formula, space group, functional, density of states at the Fermi energy [per eV per atom]
tetragonal Ag₃PtHf₂, P4mm, r2SCAN, 0.27
tetragonal Fe₂CrV₅, I4/mmm, r2SCAN, 0.51
tetragonal Pt₉CoZr₂, P4/mmm, r2SCAN, 0.59
orthorhombic GaCo₃Sm₃, Cmcm, r2SCAN, 0.67
Ba3RhAg, P21/m, r2SCAN, 0.61
orthorhombic FeTiAs, Pnma, r2SCAN, 0.50
monoclinic AgIr₂Mg₈, C2/m, r2SCAN, 0.33
monoclinic AlAu₈Mn₂, C2/m, r2SCAN, 0.27